Computed values

When trigonal Al<sub>3</sub>P<sub>2</sub>As [No. 156] is calculated with HSE06@PBE, the calculated E<sub>g</sub>^dir is 3.228 eV.
We ran GW (G0W0@PBE) on wurtzite gallium nitride [No. 186] and found that its calculated E<sub>g</sub>^dir is 2.834 eV. Experimentally, it has a band gap of 3.39 eV (wurtzite, 298 K).